Computed values

Task: estimate the r2SCAN result for the (100) surface of AuCuSn8 (space group C222) (10.0 Å film) (remark: doubtful: it includes the strain energy of another functional's geometry).
Answer: surface energy γ 0.51 J/m²

Q: What does PBE give for zinc-site iron (Fe_Zn) (site 3 of 5) in MgZn5O6 (magnesium zinc oxide) (space group Cm) (x_Fe = 10%) (remark: doubtful: the moment doesn't fit the electron count, so bands are partly filled on this k-mesh)?
A: The calculated largest energy gap near the Fermi level is 0.467 eV and the calculated gap between the highest occupied and lowest unoccupied levels is 0.000 eV.

Task: estimate the PBE result for Ti substituting for Al (site 3 of 4) in InGaAl4N6 (space group P3m1) (1 in 16) (remark: doubtful: the moment doesn't fit the electron count, so bands are partly filled on this k-mesh).
Answer: total magnetization of the cell 0.819 μB and largest atomic spin magnetic moment 0.398 μB

Q: What does MACE-MPA-0+D3(BJ) (machine-learned potential) give for a two-dimensional crystal of ε-indium(II) selenide (N = 3 layers)?
A: The cleavage energy E_cl is 0.28 J/m².

Task: estimate the PET-OMat-S (machine-learned potential) result for selenium-site arsenic (As_Se) in BaMgSe2 (barium magnesium selenide) (space group R-3m) (on 1 of 14 sublattice sites).
Answer: ΔE_sub 2.39 eV

Task: estimate the LDA result for the (11-20) surface of InAlAsP (space group P3m1) (8.2 Å film).
Answer: calculated smallest direct gap 1.588 eV

Q: What does PBEsol+D3 give for nitrogen-site oxygen (O_N) in GaAl2BNP3 (space group Amm2) (on 1 of 4 sublattice sites) (remark: doubtful)?
A: The total magnetization of the cell is 0.088 μB and the largest atomic spin magnetic moment is 0.010 μB.

Q: What does LDA give for Ag2Ba2CS (11-20) (space group P-6m2) (4.3 Å thick film)?
A: The work function Φ is 2.82 eV.

Q: What does r2SCAN give for Co3NiSi2 (cobalt nickel silicide) (space group Pm)?
A: The magnetic moment per atom is 0.38 μ_B/atom.

Q: What does PBEsol give for the (100) surface of Si2CGe (space group P-4m2) (12.2 Å film) (remark: doubtful)?
A: The work function Φ is 4.44 eV.

Q: What does SevenNet-0 (machine-learned potential) give for GaAlN2 (gallium aluminum nitride) (space group P3m1)?
A: The average volume per atom is 11.2 Å^3/atom.

Experimentally, undoped AlAs (F-43m) has a band gap of 2.16 eV (298 K).
Task: estimate the HSE06 result for arsenic-site selenium (Se_As) in zinc-blende aluminium arsenide (space group F-43m) (on 1 of 16 sublattice sites).
Answer: calculated largest energy gap near the Fermi level 1.908 eV and calculated gap between the highest occupied and lowest unoccupied levels 0.000 eV